Calculated properties

[DFT-LDA] AlCu4 in R-3m, rhombohedral, (10-11) slab, thickness t = 6.8 Å: DOS near EF (about ±0.2 eV) = 0.311 states/eV per atom
[LAK] In3NPAs in P3m1, trigonal, neutral N vacancy defect, 24 atoms per supercell: DOS near EF (about ±0.4 eV) = 0.167 states/eV per atom
[SevenNet-l3i5 (machine-learned potential)] BSb in F-43m, Be substituting for B, 1 in 16: substitution energy E_sub = -0.51 eV
[r²SCANh] YLa3O6 in P3m1, trigonal, (11-20) slab, thickness t = 5.8 Å: ionisation energy = 4.34 eV
[r2SCAN meta-GGA] HfNi2Sb in P63/mmc, Nb substituting for Hf, 25% Nb: a-axis lattice constant = 4.164 Å, c lattice constant = 8.176 Å, average distance from the impurity site to the 14 nearest atoms = 2.884 Å, relative change in volume per atom = -1.057 %
[DFT (PBEsol)] NiCo in P4/mmm, tetragonal, (110) slab, thickness t = 5.2 Å: net magnetization = 1.26 Bohr magnetons per atom
[DFT (PBE)] Ge4SiC in P3m1, trigonal, neutral C vacancy defect, 24 atoms per supercell: DOS near EF (about ±0.4 eV) = 0.190 states/eV per atom
[r2SCAN meta-GGA] Ge3Si3N8 in C2: average electron effective mass = 0.36 m_0
[DFT (PBE)] ZnSiSe3 in R3c, (11-20) surface, 12.9 Å film (remark: doubtful: the cells may differ in a second way, such as a distortion that only some of them made, so their differences needn't come from the stated change): ionisation energy = 5.75 eV
[PBE+D3] In2S3 in R-3, rhombohedral, (11-20) slab, thickness t = 6.5 Å (remark: doubtful: it includes the strain energy of another functional's geometry): surface energy σ = 0.44 J/m2
[optB88-vdW] GeSb2Te4, Si substituting for Sb (site 2 of 2) in a sheet, 12.5% Si-doped (remark: doubtful): vacuum work function = 4.71 eV
[r²SCAN+D4] In2CaP2 in P63/mmc, hexagonal, (11-20) slab, thickness t = 8.0 Å (remark: doubtful: it includes the strain energy of another functional's geometry): surface energy σ = 0.97 J/m2
[PET-OMat-S+D3(BJ) (machine-learned potential)] ZnGeN2 in P3m1, trigonal, neutral Zn-on-Ge antisite defect, 36-atom supercell, elemental reference states: formation energy E_f = 0.68 eV
[DFT (PBE)] CaHCl in P63/mmc, hexagonal, Te substituting for Cl, 1 of 8 replaced: net spin magnetic moment per cell = 0.926 Bohr magnetons, maximum site-projected spin moment = 0.307 Bohr magnetons
[DFT (PBEsol)] ZrHfCN in P3m1, trigonal: DOS near EF (about ±0.4 eV) = 0.314 states/eV per atom
[PBE+D3(BJ)] TaWS4 in P-6m2, hexagonal, neutral W vacancy defect, 24 atoms per supercell: average outward relaxation of the first-neighbor shell around the defect = 0.037 Å, maximum atomic displacement in the host lattice = 0.083 Å